Calculated properties

## Bi2Se3O10 in C2/c, Mn substituting for Se (3-fold site), 1 in 6
SCAN+rVV10 results
total spin magnetic moment of the cell: 3 μB
highest spin magnetic moment among all atomic sites: 2.610 μB

## Ba2As (barium arsenide) in #225
LDA results
DOS near EF (about ±0.4 eV): 0.808 states/eV per atom